DFT results

alpha-quartz SiO2 [#154], N(O) defect, charge +1, spin 1, about C1 symmetry, nucleus: Si with 3 O at 1.58 to 1.59 Å and 1 N at 1.80 Å, 1.8 Å from the atom with the most spin by PBEsol on HSE06 geometries (remark: HSE06, which gave the structure, may spread the hole too far; the isotropic part lacks core polarization) -> A_iso(²⁹Si) 21.3 MHz, anisotropic ²⁹Si hyperfine constant b (A∥ = a + 2b) -0.70 MHz